| crystal | space group | system | method | remark | work function [eV] |
|---|---|---|---|---|---|
| Y$_{3}$Ge$_{2}$ | P4/mbm | (100) surface, film thickness 11.3 Å | DFT-r2SCAN | - | 3.09 |
| PdFeP | P4/nmm | (100) surface, film thickness 9.0 Å | DFT-PBEsol | - | 4.75 |
| L12 InPt$_{3}$ | Pm-3m | (311) surface, film thickness 6.0 Å | DFT-PBEsol | - | 4.98 |
| Ni5Ge | - | (100) film, about 11 Å thick, with Pd for the outermost Ni | HISS | doubtful | 4.36 |
| AuPdSb$_{2}$ | - | (10-10) film, approximately 15 Å thick, with Sn on the outermost Sb sites | DFT-r2SCAN | - | 4.31 |
| TaMnRuGa | F-43m | (110) surface, 4.3 Å film | DFT-PBEsol | - | 4.52 |
| Au$_{2}$YbSi$_{2}$ | I4/mmm | (100) surface, film thickness 6.4 Å | DFT-PBEsol | - | 4.45 |
| PdAu2Sn2Sb2 | C2/m | (010) surface, 10.6 Å film | r2SCAN+SOC | - | 4.59 |